Simulation summary

Sc3TaO7 [C2221]
functional: r²SCAN+rVV10
remark: doubtful: it includes the strain energy of another functional's geometry
E_form: -3.6 eV atom⁻¹

PbSiGe2 [P-4m2], -3% uniaxial strain along [110]
functional: SevenNet-0 (machine-learned potential)
remark: doubtful: it relaxed to a cell whose proportions differ from the given one's by over 8%
ΔE vs. the undeformed cell: 1.687 meV/atom
σ (uniaxial, tension positive): -0.653 GPa

Al2NP [#187]
functional: PBE+D3(BJ)
mean atomic volume: 16 A^3/atom

Al [Fm-3m], -1% biaxial strain in the (001) plane
functional: DFT-r2SCAN
density of states within about 0.2 eV of the Fermi energy: 0.341 states/eV per atom
mean magnitude of the group velocity on the Fermi surface: 15.48 10⁵ m/s
mean in-plane stress σ_∥ (positive = tensile): -2.180 GPa